Calculated properties

## Ca₈Sb₆Sr [#148]
r2SCAN+SOC results
spin-splitting energy ΔE (VB): 0.00 meV
VB spin-splitting coefficient α: 0.00 eV Å
spin-splitting energy ΔE (CB): 0.00 meV
linear spin-splitting coefficient of the conduction band: 0.00 eV Å

## C18H24CuN6O10 [P-1]
HSE06 results
theoretical E_g: 3.76 eV

## Ag₃Au₄Ba₂In [#115]
r²SCAN results
electric field gradient V_zz at Ba: -2.26 ×10²¹ V/m²
Ba quadrupolar asymmetry parameter η_Q: 0.45
magnitude of the Ba quadrupole coupling constant: 12.9 MHz
position of the highest-frequency peak in the barium NQR spectrum: 6.65 MHz
electric field gradient V_zz at In: -3.80 ×10²¹ V/m²
In quadrupolar asymmetry parameter η_Q: 0.00

## Ag₂Te₄Tl₂U [#12]
r2SCAN+rVV10 results
⟨V_Bader⟩(Tl): 31.1 Å³
⟨V_Bader⟩(Ag): 20.9 Å³
⟨V_Bader⟩(U): 22.6 Å³
⟨V_Bader⟩(Te): 37.5 Å³

## Al₃La₃Zn [#12]
r²SCAN results
product of resistivity and electron mean free path along the least favourable axis: 44.6 ×10⁻¹⁶ Ω m²
current spin polarisation P: 9 %

## GaMn₂Ti₅ [#139]
r²SCAN results
mean atomic volume: 15.0 Å³/atom

## CsKO₇U₂ [#123]
r²SCAN results
formation energy relative to the convex hull: 34 meV per atom
cohesive energy E_c: 5.96 eV atom⁻¹
density: 6.36 g/cm³
E_form (SOC): -3.064 eV atom⁻¹

## Cl₂F₂In₂V [#12]
r2SCAN+U+rVV10 results
magnitude of the V quadrupole coupling constant: 2.79 MHz
position of the highest-frequency peak in the vanadium NQR spectrum: 0.598 MHz
electric field gradient V_zz at Cl: -2.52 ×10²¹ V/m²
Cl quadrupolar asymmetry parameter η_Q: 0.10
magnitude of the Cl quadrupole coupling constant: 4.98 MHz
position of the highest-frequency peak in the chlorine NQR spectrum: 2.50 MHz

## F₈Sb₂V [#15]
r2SCAN+U results
effective electron mass at 3° to the c direction: 1.1 m_e
electron effective mass along [010]: 1.3 m_e
electron mass in a direction 3° away from the perpendicular to the b–c plane: 1.8 m_e

## CsAs4F13 [I-4]
r²SCAN results
As–F nearest-neighbor distance: 1.74 Å
Cs–F nearest-neighbor distance: 3.01 Å

## Sc2Cu2Bi [P4/mbm]
r²SCAN results
total DOS at the Fermi energy calculated with SOC: 0.32 per eV per atom

## Ni₃Pt₃Sc₂ [#47]
r²SCAN results
G: 92.2 GPa
elastic modulus (E): 238 GPa
negative ratio of transverse to axial strain: 0.29
density: 12.4 g/cm³
bulk modulus B: 186 GPa
elastic anisotropy (universal index): 0.30

## AgAuZr₂ [#99]
r²SCAN results
total DOS at the Fermi energy calculated with SOC: 0.52 per eV per atom

## AcGa₂PdPt₂ [#164]
r²SCAN results
L*: 80
colour parameter a*: -2
CIELAB yellow-blue coordinate b*: 5
CIELAB chroma C*: 5

## F₈Sb₂Zn [#12]
r2SCAN+rVV10 results
electric field gradient V_zz at Zn: 2.23 ×10²¹ V/m²
Zn quadrupolar asymmetry parameter η_Q: 0.37
magnitude of the Zn quadrupole coupling constant: 6.57 MHz
position of the highest-frequency peak in the zinc NQR spectrum: 1.92 MHz
electric field gradient V_zz at Sb: -29.8 ×10²¹ V/m²
Sb quadrupolar asymmetry parameter η_Q: 0.16

## Zr4Os2C [Fd-3m], 189Os Mössbauer spectrum
r²SCAN results
Os isomer shift relative to a ¹⁸⁹Ir source: -1.36 mm/s

## KGa(SeO4)2 [C2/m]
r²SCAN results
Se 4p orbital occupancy per atom: 1.4
occupied Se 4p band centre relative to the VBM: -5.36 eV
O 2p orbital occupancy per atom: 4.9
occupied O 2p band centre relative to the VBM: -2.24 eV

## Bi₂LaRh [#139]
r2SCAN+rVV10 results
plasma frequency: 3.48 eV
RMS Fermi velocity: 4.43 ×10⁵ m/s
figure of merit ρ_0λ: 20.5 ×10⁻¹⁶ Ω m²
lowest Drude plasma frequency: 2.43 eV
plasma frequency along the direction where it is highest: 3.91 eV
resistivity scaling figure of merit ρλ for the best axis: 16.8 ×10⁻¹⁶ Ω m²

## Nb₁₂Sb₃Sn [#47]
r²SCAN results
electric field gradient V_zz at Sn: 0.68 ×10²¹ V/m²
Sn quadrupolar asymmetry parameter η_Q: 0.51

## CaGa₂Rh [#62]
r²SCAN results
plasma frequency: 2.27 eV
RMS Fermi velocity: 3.43 ×10⁵ m/s
figure of merit ρ_0λ: 34.7 ×10⁻¹⁶ Ω m²
lowest Drude plasma frequency: 2.00 eV
plasma frequency along the direction where it is highest: 2.66 eV
resistivity scaling figure of merit ρλ for the best axis: 27.8 ×10⁻¹⁶ Ω m²

## ordered Sn₀.₇₅Ge₀.₂₅O₂ [#71]
r²SCAN results
Ge 4p orbital occupancy per atom: 1.0
occupied Ge 4p band centre relative to the VBM: -4.60 eV
O 2p orbital occupancy per atom: 5.0
occupied O 2p band centre relative to the VBM: -2.67 eV

## Ga₂Te₃ (digallium tritelluride) [#109]
r2SCAN+rVV10 results
G: 13.3 GPa
elastic modulus (E): 33.1 GPa
negative ratio of transverse to axial strain: 0.25
density: 5.01 g/cm³
bulk modulus B: 20.9 GPa
elastic anisotropy (universal index): 1.8
experiment: Ga2Te3 (sphalerite, F-43m): density = 5.75 g/cm³

## CeK₂MnO₄ [#10]
r2SCAN+U results
hydrostatic pressure coefficient of the energy gap: -18.9 meV/GPa
theoretical volume deformation potential of the band gap a_V: 1.57 eV
theoretical direct-gap volume deformation potential a_V: 1.55 eV
volume dependence of the magnetic moment, ∂ln m/∂ln V: 0.03
bulk modulus B: 83.0 GPa

## Ce₃K₃PuSe₈ [#166]
r2SCAN+rVV10 results
Pu–Se nearest-neighbor distance: 2.90 Å
Ce–Se nearest-neighbor distance: 2.94 Å
K–Se nearest-neighbor distance: 3.30 Å